At the MS1 level, vanadium replacing indium in β-W-type Nb3In (site fraction 1/8) shows a D(E) averaged from about 0.4 eV below to about 0.4 eV above EF of 1.148 states/eV per atom.
According to GGA-PBEsol, scandium replacing zirconium in monoclinic La2 Mg1 O6 Zr1 in No. 14 (site fraction 1/4) has a substitutional energy of 2.43 eV.